DFT results

1. gallium(III) arsenide, Zr_Ga, charge 0, spin 1/2, about D2 symmetry, nucleus: As with 4 Ga at 2.44 to 2.46 Å, 6.2 Å from the atom with the most spin, mean of 4 alike: r2SCAN on HSE06 geometries (remark: another electronic state than HSE06's) quadrupole coupling eQVzz/h of ⁷⁵As -3.28 MHz, net spin on the atom (in its Voronoi cell) -0.001 electrons